First-principles data

* AgPt5Si (space group P4/mmm): LAK (remark: not checked against measurements) G/A (ballistic) across (001) 0.879 ×10¹⁵ S/m², G/A (ballistic) across (100) 0.851 ×10¹⁵ S/m², G/A (ballistic) across (110) 0.844 ×10¹⁵ S/m², G/A (ballistic) across (101) 0.896 ×10¹⁵ S/m², G/A (ballistic) across (111) 0.852 ×10¹⁵ S/m², mean ballistic G/A, averaged over all planes 0.882 ×10¹⁵ S/m²